| Compound | Symmetry | Method | Remark | Magnetic moment [μB per atom] |
|---|---|---|---|---|
| double perovskite Sr₂NiWO₆ | I4/m, No. 87 | DFT (PBE) | not the ground state | 0.20 |
| L11 NiCu | - | optB86b-vdW | - | 0.06 |